Simulation summary

clean Mo(110), Si atom (bonded to 3 H and N, and to 3 Mo of the surface) of intact adsorbed SiH3(NiPr2), 0.89 nm⁻² coverage by PBEsol ΔSCF on r2SCAN+rVV10 geometries (remark: its lab check passed, but had no case like this; at best metastable, as a reacted form is lower) => binding energy E_b of the silicon 2p3/2 level with respect to the Fermi energy after calibration to one experimental line 100.39 eV
low-density amorphous InGaZnO4 (4.75 g/cm³), mean spectrum of 8 random O atoms, sample 3, generated by quenching, no defect introduced, smeared by 1 eV, energy axis anchored to the peak position measured for ZnO by r2SCAN with a full core hole (remark: such values missed their lab check; a learned potential made the glass) => E_onset (O K-edge, σ = 0.25 Mb) 531.84 eV, normalized first moment of the O K-edge XAS spectrum over 528–548 eV 538.55 eV, O K-edge absorption peak energy (single peak) 534.6 eV
PFO adsorbed on Rh(211) by r2SCAN+rVV10//rev-vdW-DF2 (remark: the same calculation in rev-vdW-DF2 missed its lab check; the slab's lower magnetic state isn't used) => formation energy w.r.t. H2O(g) + PH3(g) + HF(g) + H2(g) -3.17 eV
WS2 (3 layers, stacked AbA BcB CaC), site order: bottom to top, uppercase = anion by r2SCAN+rVV10 => fixed lattice constant (a = a_monolayer) 3.173 Å, change in electrostatic potential from the bottom vacuum to the top vacuum -107.9 mV, out-of-plane 2D polarisation (positive upwards) -0.955 pC/m
O vacancy in an O-enriched stack of monoclinic HfO2(010) between Mo(110) electrodes, 5.6 extra O per nm², in m-HfO2, 6.9 Å from the outermost atomic plane of the electrode at interface 2, coordinated by 4 Hf, 9.4×10¹³ cm⁻² by LAK (remark: one site in one model; not checked against measurements) => formation energy with the electron reservoir at the electrode Fermi level and O2 molecules as the atomic reservoir 6.67 eV, scavenging energy for moving this site's O to an interstitial site inside the electrode (negative = favourable) 6.01 eV, O transfer energy from this site to the nearer interface (negative = favourable) 2.88 eV
bare Ru(0001), HfCl4 adsorbed on a full inhibitor layer of N,N-dimethylaniline (bound by PhNMe2 → C8H10N* + ½ H2; 1.9 per nm²), 1.57 nm² cell by transition-state theory on optB88-vdW//r2SCAN+rVV10 (remark: not checked against measurements; with estimated vibrations) => activation energy of non-dissociative desorption at 250 °C (Arrhenius) 0.58 eV, 150 °C rate constant for desorption as the intact molecule, as log10(k/s⁻¹) 9.6, 250 °C rate constant for desorption as the intact molecule, as log10(k/s⁻¹) 10.9, 350 °C rate constant for desorption as the intact molecule, as log10(k/s⁻¹) 11.8
perovskite SrTiO3 with 1 Cd for Sr in 8 formula units, stress-free, space group C2, pseudocubic axes a ≤ b ≤ c by PBEsol on r2SCAN+rVV10 geometries (remark: this method missed its lab check) => optical relative permittivity parallel to a 6.27, ε_∞ along b 6.27, electronic (ion-clamped) permittivity along c 6.52
HNEtMe adsorbed on bare W(110), undissociated, 0.88 molecules/nm² by vdW-DF2 => shortest N-W bond length between adsorbate and surface 2.46 Å
HZO (space group Pc, monoclinic), tungsten-on-hafnium substitution (WHf), N↑ − N↓ equivalent to 1 μB at q = -3 and 0 μB at q = -4 by HISS (remark: such values missed their lab check) => reorganization energy in charge state -3, from the optimized geometry of charge state -4 1.32 eV, Huang–Rhys factor in charge state -3, starting from the geometry of charge state -4 59, effective phonon energy at charge -3, -3/-4 configuration coordinate 18 meV, reorganization energy in charge state -4, from the optimized geometry of charge state -3 0.87 eV, Huang–Rhys factor in charge state -4, starting from the geometry of charge state -3 42, effective phonon energy at charge -4, -3/-4 configuration coordinate 15 meV
amorphous Si2N2O network, reaction Si-N + NH3 → Si-NH2 + H-N of one molecule with one Si-N bond, one site chosen for a low-lying product: 1.87 Å bond, attacked Si with 1 O and 3 N neighbors, leaving N with 3 Si neighbors, angles to the bond 89° and 153° by PBE0-D3(BJ) on r2SCAN+rVV10 geometries (remark: barely checked against measurements; a learned potential made the glass; probably about 0.2 eV too low, to judge by coupled cluster on molecules; the highest of 2 saddles) => transition-state energy relative to the gas-phase molecule and pristine glass 0.48 eV, activation energy relative to the molecule's lowest-energy state next to the bond 1.08 eV
wurtzite gallium nitride (space group P63mc, hexagonal), nickel-on-gallium substitution (NiGa), N↑ − N↓ equivalent to 3 μB at q = 0 and 2 μB at q = -1 by r²SCAN (remark: such values missed their lab check) => reorganization energy in charge state 0, from the optimized geometry of charge state -1 0.45 eV, Huang–Rhys factor in charge state 0, starting from the geometry of charge state -1 7.9, effective phonon energy at charge 0, 0/-1 configuration coordinate 48 meV, reorganization energy in charge state -1, from the optimized geometry of charge state 0 0.46 eV, Huang–Rhys factor in charge state -1, starting from the geometry of charge state 0 8.2, effective phonon energy at charge -1, 0/-1 configuration coordinate 48 meV
amorphous form of Ga2O3, O atom (neighbours Ga at 1.80 Å (which has 4 O), Ga at 1.87 Å (3 O), Ga at 2.23 Å (5 O); 2.91 Å from the defect) at an O vacancy (charge +1; the missing O was bonded to 3 Ga; nearest metals Ga at 1.9 Å, Ga at 2.2 Å, Ga at 2.3 Å, Ga at 3.3 Å and Ga at 3.4 Å) by LAK on r2SCAN geometries (remark: a learned potential made the glass; this form is never the stable one in HSE06) => s contribution to the local spin moment in the PAW sphere 0.006 electrons, p-orbital spin population in the atom's PAW sphere 0.091 electrons
CuCl adsorbed on Al-terminated θ-CuAl2(001) precovered with 2.7 Al per nm², 1.46 nm² cell by rev-vdW-DF2 (remark: this method missed its lab check on clean surfaces; the surface itself rearranges; an adsorbed state may be short-lived) => ΔE_ads (negative for stable adsorption) -3.86 eV
Zr5Te4 (space group I4/m, tetragonal), r2SCAN lattice parameters and atomic positions by LAK + Boltzmann transport with a constant relaxation time (remark: the same calculation in r2SCAN missed its lab check on Hall coefficients for a constant mean free path; a component's sign depends on the scattering that is assumed) => ordinary Hall coefficient R_0 at 295 K in a weak field parallel to a (negative for electron-like carriers) 1.54 ×10⁻¹⁰ m³/C, low-field ordinary Hall coefficient R_H at 295 K for B ∥ c 9.28 ×10⁻¹⁰ m³/C, low-field ordinary Hall constant at 295 K, averaged over field directions (positive if hole-like) 4.12 ×10⁻¹⁰ m³/C
a-SiO2 (4.1 OH/nm²), MoO2Cl2 adsorbed on a full inhibitor layer of aniline (bound by aniline + OH* → C6H6N* + H2O; 3.4 per nm²), cell footprint 1.45 nm², gas pressure set to 10 Pa by transition-state theory on r2SCAN+rVV10 (remark: not checked against measurements; one patch of a glass that a learned potential made; the slab has a lower form; with estimated vibrations) => log10 of the equilibrium fractional coverage by the intact molecule at 400 °C, ignoring reactions -8.9
Si vacancy near the interface of HfO2/SiO2 on Si0.75Ge0.25(001) strained to Si, 7.3 Å into the Si0.75Ge0.25 from interface 1, the upper (001) face of Si0.75Ge0.25 against SiO2, at a site bonded to 2 Ge + 2 Si by HSE06 (remark: one site in one model) => net spin moment of the cell at charge -2 0.00 μB, shortest distance between neighbouring atoms across the vacancy, Si-Ge, charge state -2 2.77 Å